When the aqueous deprotonation reaction [Se(OH)$_{3}$]⁺ → [SeO(OH)$_{2}$] + H⁺ is calculated with r2SCAN-D4/SMD//B3LYP-D4 with no outer waters and a literature proton hydration energy (remark: the same calculation in ωB97M-V/SMD missed its lab check; the method's mean absolute error on like measurements is 4.0 log units), the pKa (25 °C) is -8.4.
We ran r2SCAN+rVV10 on the etch step SF4(g) → F (on 1 Mg) + SF3 (on 2 Mg and 1 O) (SF4 breaking its S-F bond) on uncovered MgO (100) crystal face (simulation cell of 1.41 nm²) and found that its ΔZPE_rxn (separated reactants → product) is 0.02 eV.
When the gas-phase reaction SnMe4 + NH3 → SnMe3(NH2) + CH4 is calculated with CCSD(T)//PBE0-D3(BJ) (remark: not checked against measurements; the barrier from the reactants' complex may be much higher), the single-step enthalpy of the transition state relative to separated reactants at 298 K is 177.3 kJ mol⁻¹.
We ran PBE0-D3(BJ)//ωB97X-D3(BJ) on the OH⁺ + Se + 2e⁻ fragmentation channel of gas-phase Se(OH) under electron ionization (remark: not checked against measurements) and found that its thermochemical threshold at 0 K is 15.78 eV.
We ran scalar-relativistic ωB97M-V on a two-atom system of uncharged Cl and Co in free space (lowest-energy state found, with respect to the isolated atoms) (remark: not checked against measurements) and found that its interaction energy ΔE$_{int}$ at 0.2 Å is 8741.7 eV, its interaction energy ΔE$_{int}$ at 0.25 Å is 5469.5 eV, its interaction energy ΔE$_{int}$ at 0.3 Å is 3573.0 eV, its interaction energy ΔE$_{int}$ at 0.35 Å is 2400.9 eV, its interaction energy ΔE$_{int}$ at 0.4 Å is 1662.3 eV and its interaction energy ΔE$_{int}$ at 0.45 Å is 1191.2 eV.
When the reaction H(g) → H(surface) on In$_{2}$O$_{3}$(111) (bixbyite, initially clean) + 4.5 H(ads) per nm² (surface area of 1.78 nm² per cell) is calculated with rev-vdW-DF2//r2SCAN+rVV10 (remark: not checked against measurements; a rebuilt layer, which a real surface needn't reach; electrons probably enter the slab's conduction band, so it's sensitive to the cell and method), the mean differential reaction energy over the range from zero to this coverage is -2.80 eV.
We ran ωB97X-D3(BJ) on the reactant complex of the gas-phase abstraction WCl5 + CH3 → WCl4 + CH3Cl (triplet) and found that its entropy change from the isolated reactants at 298 K and 1 bar is -112.6 J/(mol K), its r(W–C) for the extra bond linking the two reactants is 2.78 Å, its Mayer bond order of the additional W–C bond between the two reactants is 0.40, its q$_{Hirshfeld}$ (first reactant fragment) is -0.12 e and its N$_{α}$ − N$_{β}$ on the first reactant fragment is 1.26.
When an F atom (in F2Si; bonded to Si; one of 2 alike) of reacted SiF2 (inserted into a surface Ge-Si bond) on Si$_{0.5}$Ge$_{0.5}$(100)(2×1) surface with one hydrogen atom bonded to each end of every dimer (adsorbed at an areal density of 0.82/nm²) is calculated with HSE06 ΔSCF on r2SCAN+rVV10 geometries (remark: not checked against measurements; one random arrangement of the alloy; other products may be lower), the F 1s XPS chemical shift referenced to the F atom bonded to Si in the free SiF$_{2}$ molecule is -2.45 eV.
We ran PBE0-D3(BJ) on r2SCAN+rVV10 geometries on one H2 molecule in hydrogenated amorphous silicon carbonitride (SiCN:H) with 39% H (modelled as Si36N22C28H54) (remark: not checked against measurements; the glass is a bond-switching model; in some cells what the saddle joins is unconfirmed, or the top is approximate, as no saddle converged) and found that its permeation energy barrier ΔE$_{perm}$ (top of the easiest pathway through the glass, with the free gas as zero), median value for 5 cells is 0.07 eV and its median diffusion activation energy E$_{D}$ (5 cells, maximum along the most favourable pathway through the glass, measured from the most stable site) is 0.22 eV.
When gaseous Zn(OAc)2 (name: bis(acetato)zinc) is calculated with binary-encounter-Bethe (BEB) theory on Hartree-Fock orbitals with an ωB97M-V threshold (remark: not checked against measurements), the maximum total electron ionization cross section σ$_{max}$ is 16.4 Å² and the position of the maximum in the electron ionisation cross-section is 94 eV.
When CO$_{2}$ on an a-HfO$_{2}$ surface with an OH density of 6.7 nm⁻² (coverage 0.84 per nm², reacted: CHO3 (with OH from the surface, on Hf)) is calculated with rev-vdW-DF2//r2SCAN+rVV10 (remark: not checked against measurements; one small patch, and a learned potential made the glass; other products may be lower), the ΔE$_{ads}$, reactive, from the gas phase (exothermic < 0) is -0.45 eV.
When Cl at the Σ5 (210)[001] symmetric tilt grain boundary in fcc Rh (replacing Rh, 1.24 solute atoms per nm²) is calculated with PBEsol + Landauer transport (remark: the same calculation in r2SCAN missed its lab check on pure metals' clean boundaries; may not be converged), the impurity-induced excess boundary resistance (resistance × area) is 0.072 fΩ m², the resistance-area product is 0.390 fΩ m², the average electron reflection coefficient is 47.7 % and the Landauer conductance per unit area is 1.223 ×10¹⁵ S/m².
We ran LDA + Kubo-Greenwood on PBEsol geometries on randomly distributed Ti vacancies in orthorhombic titanium monosilicide (TiSi) (No. 62) (6.2 defects per 100 lattice sites, i.e. 12% of the Ti sublattice, static lattice, directionally averaged) (remark: not checked against measurements; may be somewhat high, as the method gives the perfect crystal a resistivity too; the host has few or slow carriers, so it may be off severalfold) and found that its residual (zero-temperature) resistivity is 181 μΩ·cm and its concentration-normalised residual resistivity of the defects is 29 μΩ cm per % of sites.
We ran r2SCAN + Boltzmann transport with a constant mean free path on Li2CdPb (F-43m) (r2SCAN structure) (remark: this method missed its lab check; the lattice has imaginary phonons at 295 K in one or more functionals; the bands' parts of the mean Hall coefficient nearly cancel, so unequal scattering could change even its sign) and found that its ordinary Hall coefficient R$_{0}$ in the weak-field limit at 295 K (negative for electron-like carriers) is -13.7 ×10⁻¹⁰ m³/C.
We ran r2SCAN meta-GGA on hexagonal rhenium boride Re$_{7}$B$_{3}$ (No. 186) (after r2SCAN structural relaxation) and found that its mean Fermi velocity v$_{F}$ is 3.22 ×10⁵ m/s.
When the O atom (of those within 4 Å) whose 1s level changes most at interstitial H (charge -1) in amorphous indium-gallium oxide (1:2 In:Ga) is calculated with HSE06 on r2SCAN geometries (remark: such values missed their lab check; a learned potential made the glass; some sites include a lasting rearrangement of the glass; most sites probably have a lower form), the 8-site mean of the magnitude of C_Q = eQV_zz/h for O-17 is 4.77 MHz, the minimum magnitude of the ¹⁷O quadrupolar coupling constant C_Q over 8 sites is 2.71 MHz, the max abs(C_Q) of ¹⁷O over 8 sites is 6.13 MHz and the site-to-site variation in the absolute ¹⁷O quadrupole coupling constant C_Q (1σ, 8 sites) is 1.48 MHz.
When CH$_{3}$NC(CH$_{3}$)NCH$_{2}$ on the Ni/Si-terminated (111) surface of NiSi is calculated with r2SCAN+rVV10//rev-vdW-DF2 (remark: the same calculation in rev-vdW-DF2 missed its lab check on binding energies), the adsorption free energy in the harmonic approximation at 200 °C and 10 Pa is -2.05 eV, the adsorption free energy in the harmonic approximation at 300 °C and 10 Pa is -1.73 eV and the adsorption free energy in the harmonic approximation at 400 °C and 10 Pa is -1.42 eV.
We ran r2SCAN+rVV10 on FE HfO$_{2}$(111) (Pca2_1) between (111)-oriented rhodium plates with no voltage across them (6 cation planes thick, fcc Rh strained to fit the film, abrupt single-domain model, polarization counted from cubic fluorite, at the interface that the polarization points toward) (remark: not checked against measurements) and found that its areal number density of film O to electrode Rh contacts is 6.7 per nm², its shortest distance from a film oxygen atom to an electrode rhodium atom is 2.02 Å, its average contact length d$_{avg}$ from oxygen in the film to rhodium in the electrode is 2.07 Å, its areal number density of film Hf to electrode Rh contacts is 31.2 per nm², its shortest distance from a film hafnium atom to an electrode rhodium atom is 2.88 Å and its average contact length d$_{avg}$ from hafnium in the film to rhodium in the electrode is 3.30 Å.
When the etch step (*O)SiF3 + COF2(g) → *OCOF + SiF4(g) (COF2 breaking the last Si-O back bond; once the site has reacted with 2 HF) on amorphous SiO2 with 4.1 OH per nm² (at the Si that starts bonded to F at 1.56, F at 1.57, F at 1.57 and O at 1.60 Å, whose 1.60 Å bond breaks, 1.45 nm² cell) is calculated with transition-state theory on r2SCAN+rVV10 (remark: this method missed its lab check on barriers; one patch of a glass that a learned potential made; one site of one small amorphous model; the surface is metastable, as it has a lower form), the log10 of the reaction rate per free site in s⁻¹ from the gas phase at 1 Torr and 25 °C is -21.2, the log10 of the reaction rate per free site in s⁻¹ from the gas phase at 1 Torr and 250 °C is -12.0, the log10 of the reaction rate per free site in s⁻¹ from the gas phase at 1 Torr and 600 °C is -6.9, the log10(k/s⁻¹) for barrier crossing from the adsorbed state at 25 °C is -17.8, the log10(k/s⁻¹) for barrier crossing from the adsorbed state at 250 °C is -5.6 and the log10(k/s⁻¹) for barrier crossing from the adsorbed state at 600 °C is 0.9.
We ran r2SCAN+rVV10 on the reaction As-As + H2O → As-OH + H-As of one molecule with one As-As bond in As$_{2}$Se$_{3}$ with an amorphous structure (at one 2.48 Å bond picked as typical, with the attacked As bonded to 2 Se and 1 As, and the leaving As to 2 Se and 1 As at angles of 87° and 88° to the bond, in the product) (remark: a learned potential made the glass) and found that its As(attacked)–As(leaving) distance is 3.70 Å, its distance between the attacked As and the O of the molecule is 1.82 Å, its O–H distance (O from the molecule, H the transferred atom) is 4.53 Å and its As···H distance (leaving atom to transferred atom) is 1.54 Å.
When interstitial Zn (Zn$_{\mathrm{i}}$) in zinc-blende gallium monophosphide (charge state +2) is calculated with r2SCAN meta-GGA, the Zn-P bond length (4 nearest P atoms) is 2.40 Å, the k$_{stretch}$(Zn–P) for the 4 nearest P atoms is 3.6 eV/Å², the Zn-Ga bond length (6 nearest Ga atoms) is 2.85 Å and the k$_{stretch}$(Zn–Ga) for the 6 nearest Ga atoms is 1.8 eV/Å².
When the reaction Si-Si + H2O → Si-OH + H-Si of one molecule with one Si-Si bond in amorphous H$_{12}$Si$_{108}$ (a-Si:H, 10 at.% H) (at one 2.43 Å bond picked for a low transition state and for a low product, with the attacked Si bonded to 4 Si, and the leaving Si to 4 Si at angles of 62°, 91° and 119° to the bond) is calculated with PBE0-D3(BJ) on r2SCAN+rVV10 geometries (remark: the same calculation in r2SCAN+rVV10 missed its lab check on reaction energies; a learned potential made the glass; some cells of the glass have a lower form), the reaction energy relative to the gas-phase molecule and the pristine glass (negative = exothermic) is -1.86 eV.
We ran LAK on r2SCAN geometries on an In atom (bonded to 6 O; 2.70 Å from the defect) at interstitial H (charge -1; as a hydroxyl; nearest metals Ga at 2.4 Å, Zn at 2.7 Å, In at 2.7 Å, Ga at 2.9 Å and Ga at 3.0 Å) in glassy InGaZnO$_{4}$ (remark: such values missed their lab check, which had only other elements; a learned potential made the glass; metals trap two of the electrons, and in HSE06 such forms are almost never as stable as charge +1; includes a lasting rearrangement of the glass; the sign means little, as η is near 1) and found that its ¹¹⁵In NMR quadrupolar coupling parameter C_Q is -129 MHz.
When gaseous GaMe2(vinyl) (name: dimethyl(vinyl)gallium) is calculated with ωB97M-V//ωB97X-D3(BJ) (remark: the ion is at best metastable), the Ga 4p weight in the excess-electron MO of the relaxed anion is 53 %, the C 2p weight in the excess-electron MO of the relaxed anion is 13 %, the Ga 4s weight in the excess-electron MO of the relaxed anion is 13 %, the H 1s weight in the excess-electron MO of the relaxed anion is 6 %, the proportion of the added electron's orbital lying outside the occupied shells of the free atoms at the optimized anion geometry is 11 % and the root-mean-square radius of the excess electron's orbital at the optimized anion geometry is 2.4 Å.